Compound, System, Functional, DOS within ~0.2 eV of E_F [states/eV per atom]
orthorhombic RhGe, "(001) surface plane, 12.9 Å film", DFT-PBEsol, 0.459